Computed values

SCAN+rVV10 run on Al2SiS [I-42d], (110) surface, 11.7 Å film (remark: doubtful: it includes the strain energy of another functional's geometry) finished: surface energy per unit area = 0.95 J m⁻²
PET-MAD-S 1.6 (machine-learned potential) run on ordered Cs0.5K0.5ZnSb0.75P0.25 [Cm] finished: polycrystalline shear modulus in the Voigt-Reuss-Hill approximation = 21.42 GPa, aggregate Young's modulus Y (VRH) = 51.69 GPa, maximum zone-centre phonon frequency ω_max of the modelled cell = 283.9 1/cm, alloy formation enthalpy from the P-3m1 parent compounds CsKZn2Sb2 and CsKZn2P2 = 27.87 meV/atom, Poisson's ratio (Hill) = 0.206, speed of sound (longitudinal, polycrystalline) = 3.635 km s⁻¹
DFT-r2SCAN run on CsKZnSn [Ama2] finished: V/N = 40.2 Å^3/atom
DFT-r2SCAN run on Au3Ag3Al2(10-10) surface [P-62m], 18.8 Å film finished: WF = 4.61 eV